Calculated properties

- Ag2SiS3 [P21/c], (001) surface: DFT-r2SCAN ionization potential 5.74 eV
- tetragonal Ba3In2O6 (001) surface [I4/mmm]: DFT-r2SCAN ionization potential 4.40 eV
- orthorhombic BaTbCuSeS2 (101) surface [Pnma]: DFT-r2SCAN (remark: 4f levels left out) ionization potential 4.83 eV
- trigonal CaMg4Bi2Te2 (0001) surface [P-3m1]: r2SCAN+rVV10 ionization potential 4.93 eV